Simulation summary

RbMgAgTe2 (space group I-4m2) / PBEsol / bulk modulus 23 GPa
Na5Ga2 (space group R-3m) / HSE06 / bulk modulus 15 GPa
Hf4P (space group Pm-3m) / MACE-MPA-0 (machine-learned potential) / bulk modulus 141 GPa
Sc2CSb (space group P63/mmc) / PBEsol / bulk modulus 106 GPa
Cd2Be2SSe3 (space group Amm2) / PBEsol / bulk modulus 66 GPa
Ta2ZrWC3 (space group R3m) / PBEsol / bulk modulus 285 GPa
Sn3Ge3Si2 (space group Pmm2) / PET-OMat-S (machine-learned potential) / bulk modulus 50 GPa
Cu2HfAs2 (space group P-3m1) / MACE-MPA-0 (machine-learned potential) / bulk modulus 105 GPa